First-principles data

Calculations on BiAuLi2 in F-43m, #216 with PBEsol yield a volumetric mass density of 9.30 g cm⁻³ and a total density of states (TDOS) at E_F of 0.12 per eV per atom.

With r2SCAN, we obtain for TiNaRbO3 in Cmcm, #63 a volumetric mass density of 3.80 g cm⁻³, a decomposition energy ΔE_d (compound minus competing phases) of -29 meV/atom and a crystal binding energy relative to isolated atoms of 5.17 eV/atom.

With r2SCAN+U, we obtain for MgFeCrO4 in Imma a volumetric mass density of 4.39 g cm⁻³ and a decomposition energy ΔE_d (compound minus competing phases) of 19 meV/atom.

With r2SCAN, we obtain for rhombohedral UCaO4 a volumetric mass density of 7.44 g cm⁻³, a decomposition energy ΔE_d (compound minus competing phases) of -127 meV/atom and a crystal binding energy relative to isolated atoms of 6.63 eV/atom. When UCaO4 (R-3m) is measured, the density is 7.45 g/cm³.

Calculations on Sr3Fe2O5I2 in I4/mmm with r2SCAN+U yield a volumetric mass density of 5.13 g cm⁻³ and a decomposition energy ΔE_d (compound minus competing phases) of -7 meV/atom.

With r2SCAN+rVV10, we obtain for IrLa3O7 in Cmcm, #63 a volumetric mass density of 7.61 g cm⁻³, a decomposition energy ΔE_d (compound minus competing phases) of -16 meV/atom and a crystal binding energy relative to isolated atoms of 6.57 eV/atom.

Calculations on Cs2MnF6 in Fm-3m with r2SCAN+rVV10 yield a volumetric mass density of 4.22 g cm⁻³, a decomposition energy ΔE_d (compound minus competing phases) of -57 meV/atom and a crystal binding energy relative to isolated atoms of 4.21 eV/atom. When it is measured, the density is 4.068 g/cm³ (K2PtCl6 type, X-ray density).

With r2SCAN, we obtain for ReSr2CsO6 in Pc, #7 a volumetric mass density of 6.23 g cm⁻³, a decomposition energy ΔE_d (compound minus competing phases) of 61 meV/atom and a crystal binding energy relative to isolated atoms of 5.32 eV/atom.

Calculations on Cd2Mn2CsAs3 in P63/mmc, #194 with r2SCAN+rVV10 yield a volumetric mass density of 5.60 g cm⁻³ and a crystal binding energy relative to isolated atoms of 2.86 eV/atom.

With r2SCAN, we obtain for PdGd2O4 in I4/mmm, #139 a volumetric mass density of 8.62 g cm⁻³, a decomposition energy ΔE_d (compound minus competing phases) of 83 meV/atom, a crystal binding energy relative to isolated atoms of 6.12 eV/atom and a total density of states (TDOS) at E_F of 0.25 per eV per atom.

Calculations on Hf3W3In2 in P4/mmm with r2SCAN yield a volumetric mass density of 13.96 g cm⁻³, a decomposition energy ΔE_d (compound minus competing phases) of 126 meV/atom, a crystal binding energy relative to isolated atoms of 6.05 eV/atom and a total density of states (TDOS) at E_F of 0.75 per eV per atom.

With r2SCAN, we obtain for VOF2 in Cc, #9 a volumetric mass density of 3.47 g cm⁻³, a decomposition energy ΔE_d (compound minus competing phases) of 21 meV/atom and a crystal binding energy relative to isolated atoms of 5.30 eV/atom. As measured, VOF2 (phase not stated) has a density of 3.396 g/cm³ (293 K, pycnometry).

With r2SCAN, we obtain for RuFeO3F2 in P-1, #2 a volumetric mass density of 5.26 g cm⁻³, a decomposition energy ΔE_d (compound minus competing phases) of 67 meV/atom and a crystal binding energy relative to isolated atoms of 4.69 eV/atom.

Calculations on VCrMnO6 in P-1, #2 with r2SCAN+U yield a volumetric mass density of 4.13 g cm⁻³.

Calculations on PbF2 in P4/nmm, #129 with r2SCAN yield a volumetric mass density of 8.71 g cm⁻³ and a crystal binding energy relative to isolated atoms of 4.05 eV/atom. In experiments on PbF2 (phase not stated), the density is 8.2 g/cm³ (given as relative density) and the cohesive energy is 3.51 eV per atom (heats of formation).

Calculations on NaUN2 in I41/amd with PBE yield a volumetric mass density of 8.21 g cm⁻³, a decomposition energy ΔE_d (compound minus competing phases) of 25 meV/atom and a crystal binding energy relative to isolated atoms of 5.45 eV/atom.

Calculations on Hg3Cs2Te4 in P42/mcm, #132 (treated as non-magnetic) with r2SCAN+rVV10 yield a volumetric mass density of 6.80 g cm⁻³ and a crystal binding energy relative to isolated atoms of 2.12 eV/atom.

Calculations on SnNi3P2 in Cmc21, #36 with r2SCAN yield a volumetric mass density of 7.18 g cm⁻³, a decomposition energy ΔE_d (compound minus competing phases) of 30 meV/atom, a crystal binding energy relative to isolated atoms of 4.40 eV/atom and a total density of states (TDOS) at E_F of 0.35 per eV per atom.

Calculations on orthorhombic NiBiO3 in Pnma, #62 with r2SCAN yield a volumetric mass density of 9.37 g cm⁻³, a decomposition energy ΔE_d (compound minus competing phases) of 39 meV/atom, a crystal binding energy relative to isolated atoms of 4.23 eV/atom and a total density of states (TDOS) at E_F of 0.20 per eV per atom.

Calculations on TaBO4 in I41/a with r2SCAN yield a volumetric mass density of 8.71 g cm⁻³, a decomposition energy ΔE_d (compound minus competing phases) of 208 meV/atom and a crystal binding energy relative to isolated atoms of 6.97 eV/atom. Experimentally, TaBO4 (behierite, I41/amd) has a density of 7.86 g/cm³.

Calculations on Li3MoO5H in R3m, #160 with r2SCAN+rVV10 yield a volumetric mass density of 2.68 g cm⁻³, a decomposition energy ΔE_d (compound minus competing phases) of 55 meV/atom and a crystal binding energy relative to isolated atoms of 4.83 eV/atom.

Calculations on antifluorite Li2Se in Fm-3m with r2SCAN yield a volumetric mass density of 2.88 g cm⁻³, a decomposition energy ΔE_d (compound minus competing phases) of -338 meV/atom and a crystal binding energy relative to isolated atoms of 3.32 eV/atom. When it is measured, the density is 2.91 g/cm³ and the cohesive energy is 224 kcal/mol (298 K).

With r2SCAN, we obtain for SnCs in I-4, #82 a volumetric mass density of 3.94 g cm⁻³, a decomposition energy ΔE_d (compound minus competing phases) of 65 meV/atom and a crystal binding energy relative to isolated atoms of 2.33 eV/atom.

Calculations on CrLiS2 in Pnnm, #58 with r2SCAN+rVV10 yield a volumetric mass density of 3.45 g cm⁻³ and a crystal binding energy relative to isolated atoms of 4.09 eV/atom. Experiment gives CrLiS2 (ordered NiAs type, P-3m1) a density of 3.26 g/cm³ (X-ray density, X-ray diffraction).